Simulation summary

- ZnMg$_{3}$Se$_{2}$S$_{2}$ (P4/mmm): GGA-PBEsol (remark: doubtful: the cell and its end members may not have kept one structure) Mg$_{3}$ZnS$_{4}$–Mg$_{3}$ZnSe$_{4}$ mixing energy (Pm-3m endmembers as reference) 13.71 meV/atom